First-principles data

With rev-vdW-DF2, we obtain for CN on Pt(111) a minimum adsorbate–surface C–Pt distance of 2.05 angstrom, a minimum adsorbate–surface N–Pt distance of 2.27 angstrom and an intramolecular C–N bond length of the adsorbed species of 1.22 angstrom.